DFT results

Q: What does PBE give for Ba2O6TiZr (P4/mmm) (started as Pmm2)?
A: The ΔE (vs. P4/mmm phase) is 0.00 meV atom⁻¹.